CuCrSeTe (P3m1, no. 156)
functional: DFT-r2SCAN
D(E) averaged from about 0.2 eV below to about 0.2 eV above E_F: 0.204 states/eV per atom
average band velocity magnitude at E_F: 3.527 10⁵ m/s
spin polarization near the Fermi level: 70.35 %
maximum site-projected spin moment: 3.297 Bohr magnetons

Zr-Ir compound Zr2Ir (I4/mcm, no. 140), biaxial ε_∥ = +0.5%, (001) plane
functional: WC
D(E) averaged from about 0.2 eV below to about 0.2 eV above E_F: 1.114 states/eV per atom